Computed values

Task: estimate the HISS result for N on O's site near the interface of amorphous HfO2 on amorphous SiO2 (1.3 Å into the amorphous HfO2 from interface 1, at a site bonded to 3 Hf, Fermi level at the VBM of amorphous HfO2, against N2 molecules and O2 molecules) (remark: one site in one model; not checked against measurements).
Answer: formation energy (charge 0) 5.47 eV and formation energy (charge -1) 8.09 eV